formula	symmetry	system	theory	remark	result
Ag2SbSc	P4/mmm, #123	neutral antisite Sb on the Sc sublattice (Sb_Sc), 32-atom supercell, elemental reference states	r2SCAN+SOC	doubtful: it includes the strain energy of another functional's geometry	defect formation enthalpy ΔHf 3.7 eV
Al4MgPd3Y2	P-4m2, #115	neutral antisite Y on the Mg sublattice (Y_Mg), 40-atom supercell, elemental reference states	PET-OMAD-S (machine-learned potential)	-	defect formation enthalpy ΔHf 0.2 eV
L12 FePd3	Pm-3m, #221	Au substitutional on Pd (Au_Pd), substitution level 1/24	HSE12	-	DOS within ~0.4 eV of EF 0.315 states/eV per atom; spin polarization around the Fermi energy -20.29 %; maximum local spin moment 3.916 Bohr magnetons
Ga3InMg4Zn8	P-1, #2	-	PET-OMAD-S (machine-learned potential)	doubtful	mixing enthalpy with respect to C2/m Zn2GaMg and C2/m Zn2InMg 4.099 meV atom⁻¹